{"formula": "Mg₂ZnS₂Se", "sg": "#36", "case": "Bi replacing Zn, 1 out of 8", "xc": "HSE06", "unit-cell edge length a [Å]": 12.16, "lattice constant b [Å]": 7.013, "unit-cell parameter c [Å]": 6.598, "mean dopant-site bond length (CN = 4) [Å]": 2.856, "relative change in mean atomic volume [%]": 2.414}